DFT results

B2 WMo (Pm-3m), -4.5% uniaxial strain along [111], other dimensions held by DFT (LDA) -> average DOS within approximately ±0.2 eV of the Fermi level 0.509 states/eV per atom, strain energy per atom 53.07 meV per atom, σ_uniaxial (tensile > 0) -26.17 GPa